Simulation summary

PBEsol ΔSCF on r2SCAN geometries gives the Ge–N complex (GeZr–NO) in m-ZrO₂ (charge -1, on the O site with 4 Zr at 2.15 to 2.27 Å, atom: Ge with 3 O at 1.81 to 1.91 Å and 1 N at 1.87 Å, part of the defect) (remark: such values missed their lab check) a Ge 2p XPS chemical shift vs. Ge on the Zr site (q = 0) of -0.40 eV.
r2SCAN + T-matrix and Boltzmann transport gives Er on In's site in ZnInGaO4 [R3m] (ordered model, neutral, 1e20 defects/cm³, averaged over directions) (remark: this method missed its lab check; the real, disordered material conducts heat much less well) a lattice thermal conductivity (T = 300 K, boundary mean free path Λb = 20 nm) of 5.42 W/mK, a lattice thermal conductivity (T = 300 K, boundary mean free path Λb = 100 nm) of 9.38 W/mK and a lattice thermal conductivity (T = 300 K, boundary mean free path Λb = 1000 nm) of 15.5 W/mK.
HISS predicts that O-site F in amorphous In-Zn mixed oxide ([In]:[Zn] = 2:1) (averaged over sites) (remark: a learned potential made the glass; not checked against measurements; the sites that gave a value needn't be typical) has an O vacancy filling energy relative to ½F₂ (q = 0 empty, q = +1 filled, EF at the CBM, negative if exothermic) of -4.79 eV.
HSE06 on r2SCAN+rVV10 geometries gives wurtzite AlN with Si on 18.8% of the cation sites and compensating vacancies on 6.25% of the cation sites (stress-free, one quasi-random Al36Si9N48 cell) (remark: this method missed its lab check) a calculated VBM–CBM gap (counting any defect levels) of 4.62 eV.
LAK on r2SCAN geometries gives an In atom (bonded to 5 O; 2.29 Å from the defect) at an O vacancy (charge +2; the missing O was bonded to 4 In; nearest metals In at 2.3 Å, In at 2.5 Å, In at 2.6 Å, In at 2.7 Å and Zn at 3.2 Å) in amorphous ternary oxide containing indium and zinc in a mole ratio of 5 to 1 (remark: such values missed their lab check, which had only other elements; a learned potential made the glass) a ¹¹⁵In quadrupolar coupling constant C_Q of 307 MHz.
HSE06 gives an Al vacancy defect (VAl) in alpha-Al₂O₃ [R-3c] (charge 0, spin 3/2, about C3 symmetry, nucleus: O with 3 Al at 1.76 to 1.86 Å, 2.81 Å from the atom with the most spin, mean of 3 alike) (remark: the ground state is unsure) a ¹⁷O HFC principal value Aii (lowest in magnitude) of 0.41 MHz, an oxygen-17 hyperfine interaction tensor eigenvalue with the middle absolute value of 0.69 MHz, a ¹⁷O A-tensor eigenvalue of largest magnitude of -4.65 MHz and a core correction A1c to the ¹⁷O Fermi-contact hyperfine coupling of 1.39 MHz.
optB88-vdW//rev-vdW-DF2 gives the reaction SiH2CH3* → SiHCH3* + H* on Sc/Si-terminated ScSi(010) (axes c < a < b) (remark: not checked against measurements; the program warned about an electronic state) a reaction energy E_rxn, non-interacting separate adsorbates of -0.06 eV.
RPBE at r2SCAN's lattice gives a C dopant on a N site (CN) in β-Si₃N₄ (0 charge state, C_3h configuration) an average distance between the defect C atom and 3 neighboring Si atoms of 1.805 Å.
RPBE//rev-vdW-DF2 predicts that dissociation of adsorbed CH₃C(CH₃)CH₃ into CH₃C(CH₂)CH₃* and H* on Si-terminated t-WSi₂(112) (tetragonal) (remark: not checked against measurements) has a reaction energy E_rxn, non-interacting separate adsorbates of 0.34 eV.
ωB97M-V/SMD//B3LYP-D4 with no outer waters gives [Ag(C₂H₇NO)(H₂O)]⁺(aq) (distorted T-shaped, singlet, ligand bound by 1 alcohol OH and 1 amine N, protonated at coordinated alcohol O; ligand, in any protonation state: ethanolamine) an IAO-derived charge on the silver atom of 0.71 e, an intrinsic atomic orbital charge on the ethanolamine ligand of 0.19 e, a net charge on the water ligand from IAO population analysis of 0.10 e and a most positive H atomic charge (IAO) of 0.437 e.
r2SCAN-D4/SMD//B3LYP-D4 with no outer waters gives the aqueous equilibrium [Co(C2H7NO)(H2O)4]²⁺ + C2H7NO ⇌ [Co(C2H7NO)2(H2O)2]²⁺ + 2 H2O (ligand, in any protonation state: ethanolamine) (remark: the same calculation in ωB97M-V/SMD missed its lab check; the method's mean absolute error on like measurements is 8.8 log units) a lg K for complex formation at 25 °C of 5.9.
DLPNO-CCSD(T)/CBS//B3LYP-D4 plus ωB97M-V/SMD solvation predicts that the aqueous oxidation of the Si-Si bond of SiH2(OH)-SiH2BH3⁻ (a cluster model of boron-doped silicon) by HO2⁻ (3 additional explicit water molecules, 1 M etchant, stepwise oxidation) (remark: this method missed its lab check; continuum solvation is poor at so high a charge) has a Gibbs free energy barrier at 25 °C (largest rise from the reactants or any preceding minimum) of 41.4 kJ mol⁻¹ and a log10(k_Eyring/s⁻¹) per bond at 25 °C with 1 mol/L etchant of 5.5.
PBEsol gives W_6/c-TaN(100) (clean surface, distorted cubic substrate) (lowest in energy among the flat-lying isomers) (remark: a soft, vacancy-free slab, unlike the real crystal) a shortest W-W bond length in the cluster of 2.48 Å, a nearest-neighbour distance to surface N of 2.00 Å, a Q_Bader of the cluster of 0.54 e, a Σm_Hirshfeld over the cluster atoms (spin only) of 0.0 μ_B and a binding energy of the cluster to the surface, relative to the free cluster in the same frozen geometry (positive if bound) of 20.93 eV.
r2SCAN+rVV10 gives initially unpassivated aluminum (110) surface with bromine adsorbed to an areal density of 1.1 atoms/nm² (lateral cell area of 0.90 nm²) an avg. Bader partial charge, added Br on 1 Al of -0.81 e and a mean bonded Br-Al interatomic distance, added Br attached to 1 Al of 2.316 Å.
r2SCAN molecular dynamics gives one impact of a neutral 15 eV Ar atom on Si(100)-(2×1) with F-saturated dimers (1 F on each dimer Si) (incident along the normal, aimed at a point 0.1 Å from the highest Si atom, on a line that passes 0.59 Å from F 1.5 Å above the top and 0.10 Å from Si at the top, slab at 0 K, depths below the host's highest atom, negative above it) (remark: one trajectory, not a mean) a potential energy gained by the system at time 1.3 fs of -0.01 eV, a potential energy gained by the system at time 8.9 fs of 0.12 eV, a potential energy gained by the system at time 16.7 fs of 1.61 eV, a potential energy gained by the system at time 23.7 fs of 5.20 eV, a potential energy gained by the system at time 25.8 fs of 5.45 eV and a potential energy gained by the system at time 40.1 fs of 2.30 eV.
ωB97X-D3(BJ) gives gaseous CuCl(NH2)⁺ (singlet, rearranged, cation of: amidochlorocopper) an E_ZPE of 0.805 eV, a lowest normal-mode frequency (harmonic) of 120 1/cm and a highest harmonic frequency of 3548 1/cm.
r2SCAN predicts that slip by 1/3[-12-10] on (10-11) in Hf [P63/mmc] has a magnitude of the slip displacement vector of 3.198 Å.
HSE06 predicts that O on S's site in free-standing monolayer MoSSe (Janus 2H) (remark: such sites, shapes and spins missed their lab check) has a total magnetic moment (spin only) in charge state +1 of 1 μ_B, a nearest-neighbour O–Mo distance in charge state +1 of 2.03 Å, a net Bader charge of O in the +1 charge state of -1.08 e, a total magnetic moment (spin only) in charge state 0 of 0.0 μ_B, a nearest-neighbour O–Mo distance in charge state 0 of 2.05 Å and a net Bader charge of O in the 0 charge state of -1.09 e.
r2SCAN-D4//ωB97X-D3(BJ) predicts that dissociative electron attachment to gas-phase SnO(OH)₂ producing SnO(OH)⁻ and OH (remark: not checked against measurements) has a minimum energy thermochemically required for the reaction at 0 K of 0.15 eV.
harmonic transition-state theory on r2SCAN+rVV10//rev-vdW-DF2 predicts that the reaction H2O* + I* → HI* + OH* on Ir(111) (remark: the same calculation in rev-vdW-DF2 missed its lab check on barriers) has a log10 of the forward reaction rate per site in s⁻¹ at unit coverages and 200 °C of -10.7, a log10 of the forward reaction rate per site in s⁻¹ at unit coverages and 300 °C of -6.8, a log10 of the forward reaction rate per site in s⁻¹ at unit coverages and 400 °C of -4.0 and a lg(k_rev/s⁻¹) at 300 °C, site-normalised, unit coverages of 11.6.
rev-vdW-DF2 predicts that N2 adsorbed on Ru(0001), with a quarter layer of O in hcp hollows (2×2) (coverage 0.99 per nm², intact) (remark: not checked against measurements) has an electronic adsorption energy ΔE_ads, exothermic negative of -0.85 eV.
a mean-field microkinetic model on rev-vdW-DF2 (worse than guessing on published processes) predicts that thermal ALD of Ni2Si on Ni-terminated δ-Ni2Si(100) (axes b < a < c) from Ni(iPr-dad)2, then Si2Cl6, then H2 (doses: 10 Pa for 2 s then 100 Pa for 10 s then 100 Pa for 10 s, with 5 s purges, iPr-dad: 1,4-diisopropyl-1,4-diazabutadiene) (remark: this model missed its lab check; growth from the precursor alone may be false; the model has no sink for the precursor's carbon, so any that stays limits growth; some by-products' volatility is assumed; self-limited growth) has a net Ni gain per ALD cycle at a substrate temperature of 300 °C of 4.8 atoms/nm², a net Si gain per ALD cycle at a substrate temperature of 300 °C of 2.4 atoms/nm², a net Ni gain per ALD cycle at a substrate temperature of 400 °C of 1.7 atoms/nm² and a net Si gain per ALD cycle at a substrate temperature of 400 °C of 0.86 atoms/nm².
PBE0-D3(BJ) on r2SCAN+rVV10 geometries predicts that the reaction Si-C + H2 → Si-H + H-C of one molecule with one Si-C bond in amorphous SiC:H dielectric whose H atomic fraction is 42% (represented by Si₄₀C₄₄H₆₀) (at one 1.97 Å bond picked for a low transition state, with the attacked Si bonded to 3 C and 1 Si, and the leaving C to 2 H and 2 Si at angles of 103°, 110° and 130° to the bond) (remark: barely checked against measurements; the glass is a bond-switching model; other bonds change too; probably about 0.2 eV too low, to judge by coupled cluster on molecules) has an energy of the transition state with respect to the separated reactants (free molecule and glass) of 1.79 eV and a transition-state energy above the molecule's lowest state beside the bond of 1.20 eV.
r2SCAN+rVV10 gives zinc blende AlN doped with 50% Sc on the cation sites (fully relaxed, single Al₂₄Sc₂₄N₄₈ SQS) (remark: not checked against measurements) a relative energy (wurtzite phase = 0) of 29.9 meV per formula unit.